Formula; Space group; System; Theory; Result
PtRhAl2; No. 119; -; PBEsol+DMFT; "long-time d-shell moment in the paramagnet (maximum over sites) 0.041 μB; largest instantaneous d-shell magnetic moment 1.121 μB; quasiparticle mass enhancement 1.054"
FeCu2Pt; No. 123; -; PBEsol+DMFT; "long-time d-shell moment in the paramagnet (maximum over sites) 2.742 μB; largest instantaneous d-shell magnetic moment 2.868 μB"
Mo2InGaO8; No. 44; -; PBEsol+DMFT; "long-time d-shell moment in the paramagnet (maximum over sites) 1.375 μB; largest instantaneous d-shell magnetic moment 1.963 μB"
MoGeO2; No. 12; (010)-plane biaxial strain: -2%; PBEsol+DMFT; "long-time d-shell moment in the paramagnet (maximum over sites) 0.111 μB; largest instantaneous d-shell magnetic moment 1.627 μB; quasiparticle mass enhancement 1.119"
VIr3; Pmmn; -; PBEsol+DMFT; "long-time d-shell moment in the paramagnet (maximum over sites) 0.112 μB; largest instantaneous d-shell magnetic moment 1.823 μB; quasiparticle mass enhancement 1.060"
MnInGaTe4; No. 82; lattice fixed to that of MgInGaTe4; PBEsol+DMFT; "long-time d-shell moment in the paramagnet (maximum over sites) 4.774 μB; largest instantaneous d-shell magnetic moment 4.799 μB"
Mn2CoAl; No. 216; under +3% shear between [110] and [001]; PBEsol+DMFT; "long-time d-shell moment in the paramagnet (maximum over sites) 3.158 μB; largest instantaneous d-shell magnetic moment 3.414 μB"
Ti2AlN; No. 194; (0001)-plane biaxial strain: +0.5%; PBEsol+DMFT; "long-time d-shell moment in the paramagnet (maximum over sites) 0.093 μB; largest instantaneous d-shell magnetic moment 1.553 μB; quasiparticle mass enhancement 1.168"